the reaction RuCp2* → Ru(cyclo[CCHCHCHCH])(Cp)* + H* on Ru(0001) precovered with 3.8 CO per nm² (periodic surface cell of 1.59 square nanometres) was studied in harmonic transition-state theory on RPBE//rev-vdW-DF2 (remark: any barrier to entering the layer is left out; may be too fast, as any rise to the separated fragments isn't counted), where its log10 of the reactive sticking coefficient at 300 °C, neglecting site blocking by the layer equals -8.8.